DFT results

Formula, System, Theory, Remark, Result
SiPh(OMe)3 adsorbed on bare Mo(110), "coverage 0.65 per nm², intact", r2SCAN+rVV10, -, "shortest interfacial C-Mo bond, adsorbate C to substrate Mo 2.17 Å; shortest interfacial O-Mo bond, adsorbate O to substrate Mo 2.27 Å; largest change in C-C bond length on adsorption 0.069 Å; largest change in Si-C bond length on adsorption -0.049 Å; largest change in Si-O bond length on adsorption 0.043 Å"
aniline adsorbed on bare β-Mo2N(001), "coverage 0.69 per nm², intact", vdW-DF2, "the surface is metastable, as it has a lower form", "shortest interfacial C-Mo bond, adsorbate C to substrate Mo 2.36 Å"
cyclic surface species [CH2CHCHCHCHCH] on the Si termination of Mo3Si(110), -, rev-vdW-DF2, -, nearest-neighbour C_ads–Mo_surf distance 2.19 Å; nearest-neighbour C_ads–Si_surf distance 1.93 Å; longest C-C bond length in the adsorbate 1.53 Å
Si-terminated hexagonal MoSi2(10-11) with adsorbed CO, -, rev-vdW-DF2, -, nearest-neighbour C_ads–Mo_surf distance 2.03 Å; d(C–O) in the adsorbate 1.16 Å